Calculated properties

Within HSE06 on r²SCAN geometries, a recoiling N atom in BN [F-43m] (bonded to 4 B, 184-atom cell at 0 K, kicked about 3° off [-1-1-1], 3° from pointing at a bonded neighbour, on a line that passes 0.1 Å from the B atom 1.6 Å ahead, one trajectory after a recoil of 97.2 eV) (remark: not checked against measurements; run without spin, though a magnetic state lies lower) is found to have a stored energy of the relaxed damage of 21.33 eV. A struck Ga lattice atom in GaN [P6_3mc] (wurtzite, PKA bonded to 4 N, 192-atom supercell at 0 K, recoil along [-0.7 1 -0.3 0.12], 50° from the nearest bond direction, impact parameter 0.8 Å to the Ga atom 3.1 Å ahead, single trajectory at 35.7 eV recoil energy) was studied in PBEsol on r²SCAN geometries (remark: not checked against measurements), where its stored energy of the relaxed damage equals 11.12 eV.